DFT results

With HSE06 hybrid DFT, we obtain for Sc2Se2Te (Immm, No. 71) a calculated minimum direct band gap of 2.117 eV.
With OFR2, we obtain for BaAlCuAs2 (I-4m2, No. 119) a mean density of states in a window of roughly ±0.2 eV centred on EF of 0.076 states/eV per atom.
Calculations on PtNi (R-3m, No. 166) (biaxial ε∥ = +0.5%, (11-20) plane) with r2SCAN meta-GGA yield a V/N of 13.5 Å³/atom.
With r2SCAN meta-GGA, we obtain for MoAgNi2 (Pmm2) (on the lattice of MoRuNi2) a mean density of states in a window of roughly ±0.2 eV centred on EF of 1.081 states/eV per atom, a Fermi-surface average of vF of 2.349 10⁵ m/s, a polarization-averaged intraband plasma energy of 4.285 eV and a ρ × λ (directional average) of 8.566 10⁻¹⁶ Ω m².